Calculated properties

Si diffusion at the SiO₂/Si(001) interface via the O–Si⁴⁺–O path (model A, hop around site 18, ∠Si–O–Si = 144° and 154°) / HSE06 hybrid DFT / formation energy relative to the atom in crystalline Si: 2.92 eV / energy change in the hop: 1.30 eV / migration barrier: 2.01 eV